crystal & space group & theory & g(E$_F$) [per eV per atom] \\
\hline
B2 Cr1 Fe1 & Pmc2$_1$, no. 26 & DFT (r2SCAN) & 0.42 \\
Ge1 Li2 Pd3 & P$\bar{3}$m1, no. 164 & DFT (r2SCAN) & 0.54 \\